First-principles data

[RPBE//rev-vdW-DF2] CHOH adsorbed on O-precovered Mo(110) with 6.2 O atoms per nm², 1.12 nm² cell (remark: the same calculation in rev-vdW-DF2 missed its lab check on clean surfaces; an adsorbed state may be short-lived): change in adsorption energy from the clean surface (positive if weaker) = 0.46 eV
[optB88-vdW//rev-vdW-DF2] H2 on Ru(0001) at an initial Cp coverage of 1.3 nm⁻², 1.59 nm² cell (remark: the same calculation in rev-vdW-DF2 missed its lab check on clean surfaces; it may split as it lands; the clean surface's cell may differ in width): change in adsorption energy from the clean surface (positive if weaker) = 0.05 eV